[RPBE] W diffusion along the Σ13 (431)[-111] symmetric tilt grain boundary in bcc Mo (remark: the same calculation in r2SCAN missed its lab check): Arrhenius activation energy for diffusion along [-111], including any point-defect formation term = 2.70 eV, Arrhenius activation energy for diffusion along [2-57], including any point-defect formation term = 2.70 eV, activation energy in the easiest direction minus the bulk value = -1.51 eV, Qgb − Qv + E_seg (minimum over directions, E_seg < 0 for segregation) = -1.50 eV
[r²SCAN] Mg diffusion along the Σ13 (320)[001] symmetric tilt grain boundary in fcc Cu (remark: this method missed its lab check): Arrhenius activation energy for diffusion along [001], including any point-defect formation term = 1.45 eV, Arrhenius activation energy for diffusion along [2-30], including any point-defect formation term = 1.76 eV, activation energy in the easiest direction minus the bulk value = -0.34 eV, Qgb − Qv + E_seg (minimum over directions, E_seg < 0 for segregation) = -1.06 eV
[RPBE] P interfacial diffusion along the coincidence boundary between Ir(111) and 3C-SiC(111) terminated by Si, matched at 4:3 surface cells, rotated by 30°, SiC strained by 1.9% and 1.9% (remark: the same calculation in r2SCAN missed its lab check; an idealized interface): Arrhenius activation energy for diffusion along [-101], including any point-defect formation term = 2.75 eV, Arrhenius activation energy for diffusion along [1-21], including any point-defect formation term = 2.75 eV, activation energy in the easiest direction minus the bulk value = 0.69 eV, Qgb − Qv + E_seg (minimum over directions, E_seg < 0 for segregation) = -0.59 eV
[PBEsol] grain-boundary diffusion of Ru in the fcc Rh Σ5 (001) twist boundary (remark: the same calculation in r2SCAN missed its lab check): Arrhenius activation energy for diffusion along [-130], including any point-defect formation term = 2.27 eV